r2SCAN ΔSCF on r2SCAN+rVV10 geometries predicts that an O atom (bonded to 2 O) of intact adsorbed O3 on bare GaN (10-10) substrate (surface coverage 1.01 nm⁻²) (remark: its lab check passed, but had no case like this; at best metastable, as a reacted form is lower; less sure, as electrons probably drifted into a level that the hole pulls down) has a core-level O 1s binding energy (from the vacuum level of the adsorbate-free surface, calibrated to one measured line) of 538.30 eV. r2SCAN ΔSCF on r2SCAN+rVV10 geometries gives an O atom (in F4HO2W; bonded to O and W) of the adsorbed product of the step O-WF5* + H2O2 → O-WF4(OOH)* + HF (earlier: WF6 binds at O-H and loses F as HF) on (101)-oriented α-cristobalite SiO2 with a single-silanol surface concentration of 4.9 × 10¹⁴ cm⁻² (surface coverage 0.61 nm⁻²) (remark: its lab check passed, but had no case like this; the product may have lower forms; less sure, as electrons probably drifted into a level that the hole pulls down) a core-level O 1s binding energy (from the vacuum level of the adsorbate-free surface, calibrated to one measured line) of 539.45 eV, a core-level O 1s binding-energy shift (relative to the substrate's own line) of 1.48 eV and a final-state (screening) part of the O 1s shift (relative to the substrate's own line) of -0.94 eV. PBEsol ΔSCF on r2SCAN+rVV10 geometries gives an O atom (in C8H19N2OW; bonded to H and W, and to Hf of the surface) of the adsorbed product of the step O-W(NtBu)2(NMe2)* + H2O → O-W(NtBu)2(OH)* + HNMe2 (earlier: W(NtBu)2(NMe2)2 binds at O-H and loses NMe2 as HNMe2) on monoclinic HfO2(-111) hydroxylated to 2.3 bridged and 2.3 terminal OH groups/nm² (surface coverage 0.76 nm⁻²) (remark: its lab check passed, but had no case like this; the product may have lower forms) a core-level O 1s binding energy (from the vacuum level of the adsorbate-free surface, calibrated to one measured line) of 537.53 eV and a core-level O 1s binding-energy shift (relative to the substrate's own line) of 2.18 eV. PBEsol ΔSCF on r2SCAN+rVV10 geometries predicts that a surface O atom (bonded to H and 2 Ti; 1.2 Å below the adsorbate-free surface's top heavy atom) beside intact adsorbed MoF6 on TiO2(001) (anatase, hydroxylated, terminal OH at 4.7 nm⁻²) (surface coverage 0.78 nm⁻²) (remark: its lab check passed, but had no case like this; the real surface's full reconstruction is left out; at best metastable, as a reacted form is lower) has a core-level O 1s binding energy (from the vacuum level of the adsorbate-free surface, calibrated to one measured line) of 537.10 eV and a core-level O 1s binding-energy shift (relative to the substrate's own line) of 1.41 eV. HSE06 ΔSCF on r2SCAN+rVV10 geometries predicts that a surface O atom (bonded to H and Zn, and to Sn of the adsorbate; donating an H bond to O; 0.6 Å above the adsorbate-free surface's top heavy atom) beside the adsorbed product of the step O-SnMe(NMe2)2* + H2O → O-SnMe(NMe2)(OH)* + HNMe2 (earlier: SnMe(NMe2)3 binds at O-H and loses NMe2 as HNMe2) on hydroxyl-terminated wurtzite ZnO(0001) with bridging OH at a surface density of 5.6 nm⁻² (surface coverage 0.92 nm⁻²) (remark: its lab check passed, but had no case like this; the slab has an unscreened polarization field; the slab's own field lowers the top's lines by roughly 0.2 eV against the substrate's; the product may have lower forms) has a core-level O 1s binding energy (from the vacuum level of the adsorbate-free surface, calibrated to one measured line) of 534.29 eV and a core-level O 1s binding-energy shift (relative to the substrate's own line) of 1.17 eV.